[r2SCAN] w-indium nitride, interstitial Fe atom, charge state +2, 4 unpaired electrons: distance from Fe to N (the 3 nearest N) = 1.96 Å, stretching force constant between Fe and N (the 3 nearest N) = 7.4 eV/Å², distance from Fe to In (the 3 nearest In) = 2.61 Å, stretching force constant between Fe and In (the 3 nearest In) = 5.8 eV/Å², distance from Fe to In (the 4th to 6th nearest In) = 2.83 Å, stretching force constant between Fe and In (the 4th to 6th nearest In) = 2.7 eV/Å²
[HSE06] wurtzite gallium nitride, interstitial Fe atom, charge state +3, 5 unpaired electrons: distance from Fe to N (the 3 nearest N) = 1.94 Å, stretching force constant between Fe and N (the 3 nearest N) = 9.0 eV/Å², distance from Fe to Ga (the 3 nearest Ga) = 2.43 Å, stretching force constant between Fe and Ga (the 3 nearest Ga) = 8.4 eV/Å², distance from Fe to Ga (the 4th to 6th nearest Ga) = 2.53 Å, stretching force constant between Fe and Ga (the 4th to 6th nearest Ga) = 6.6 eV/Å²